Computed values

r2SCAN gives AlGe4La2Li3 in P-4m2 (with the lattice vectors of La2Li3AlSn4) a density of states within about 0.2 eV of the Fermi energy of 0.117 states/eV per atom.
LDA gives CaAgAs in P-6m2 a density of states within about 0.2 eV of the Fermi energy of 0.281 states/eV per atom, an average electron speed at the Fermi level of 4.282 10⁵ m/s and a total energy with respect to the P63mc structure of 78.18 meV atom⁻¹.
MS-PBEl gives Au3Ga6Pd in P3m1 a density of states within about 0.2 eV of the Fermi energy of 0.307 states/eV per atom.
vdW-DF-cx gives NbW8 in I4/mmm a density of states within about 0.2 eV of the Fermi energy of 0.413 states/eV per atom.
N12 gives Ge4Ni3Y2Zn in P-4m2 (12 GPa) a density of states within about 0.2 eV of the Fermi energy of 0.334 states/eV per atom.
HSE06 gives blue gold (AuIn2) (under +5.4% shear between [001] and [110]) (remark: doubtful: the k-mesh, or the interpolation on it, may be too coarse) a density of states within about 0.2 eV of the Fermi energy of 0.307 states/eV per atom and an average electron speed at the Fermi level of 13.16 10⁵ m/s.
LDA predicts that Ge2NiPd in P4mm has a density of states within about 0.2 eV of the Fermi energy of 0.298 states/eV per atom and an average electron speed at the Fermi level of 6.260 10⁵ m/s.
r2SCAN predicts that PdTe in P63mc has a density of states within about 0.2 eV of the Fermi energy of 0.817 states/eV per atom, an average electron speed at the Fermi level of 5.576 10⁵ m/s and a total energy with respect to the P63/mmc structure of 201.4 meV atom⁻¹.
PBEsol predicts that HfIr6V in Fm-3m has a density of states within about 0.2 eV of the Fermi energy of 0.534 states/eV per atom.
LDA (VWN) predicts that Ir2NiSi2 in P-3m1 has a density of states within about 0.2 eV of the Fermi energy of 0.547 states/eV per atom.
SCAN predicts that Mg7Sn in P-6m2 (remark: doubtful) has a density of states within about 0.2 eV of the Fermi energy of 0.452 states/eV per atom.
TM predicts that Al2CuNi in P4/mmm (biaxial ε∥ = -1%, (001) plane) has a density of states within about 0.2 eV of the Fermi energy of 0.229 states/eV per atom, an average electron speed at the Fermi level of 8.802 10⁵ m/s, a total energy per atom referenced to zero strain of 0.927 meV atom⁻¹ and a half-trace of the in-plane stress tensor (compression negative) of -1.419 GPa.
r2SCAN+D3(BJ) predicts that TaRe2S4Se2 in P3m1 has a density of states within about 0.2 eV of the Fermi energy of 0.668 states/eV per atom.
r2SCAN predicts that Ga3MgNi4 in R-3m (4 GPa) has a density of states within about 0.2 eV of the Fermi energy of 0.419 states/eV per atom.
HISS predicts that Pd4W in I4/m has a density of states within about 0.2 eV of the Fermi energy of 0.484 states/eV per atom.
PBEsol gives NbO6Si2 in P-31m (uniaxial strain ε = +0.75% along [0001]) a density of states within about 0.2 eV of the Fermi energy of 0.587 states/eV per atom, a total energy per atom referenced to zero strain of 0.480 meV atom⁻¹ and a uniaxial stress σ (positive in tension) of 2.329 GPa.